Formula  Space group  Functional  Energy of antiparallel relative to parallel spins in the random phase approximation [meV per magnetic atom]  RPA superexchange coupling across one anion [meV]
molybdenum(III) fluoride  R-3c, rhombohedral  the RPA on the spins' coupling (on r2SCAN+U's orbitals)  -28  -4.6